Computed values

BaCuGaSi2 (space group I-4m2) by MS-B86bl → enthalpy of formation -0.24 eV/atom